Calculated properties

A sheet of NbWTe₄ (+2% in-plane uniaxial strain perpendicular to the shortest lattice vector) was studied in r2SCAN, where its in-plane transverse strain equals -0.218 %.